{"compound": "tetragonal Y2MnPt3Si4", "space_group": "P-4m2, #115", "system": "Mn-site Ni (Ni_Mn), 1 in 4", "method": "DFT-HSE06", "remark": "doubtful: it includes the strain energy of another functional's geometry", "substitutional energy [eV]": -8.0}
{"compound": "orthorhombic SrGa2O4", "space_group": "Ama2, #40", "system": "O-site N (N_O) (site 1 of 3), 1 in 24", "method": "r²SCAN+D3(BJ)-ATM", "substitutional energy [eV]": 5.1}